Calculated properties

At the r2SCAN+rVV10 level, bcc antimony shows a computed band gap of 0.00 eV. Experimentally, Sb (amorphous) has a band gap of 0.1 eV. At the HSE level, Ag3I2Cl (R3m, No. 160) shows a computed band gap of 2.37 eV.